Calculated properties

* NaBiCl₄(100) slab (space group P2/c, No. 13), slab: large: the study of adsorption in HSE06+D4 (starting from r2SCAN's structures) N₂ adsorption energy (HSE06+D4) -0.07 eV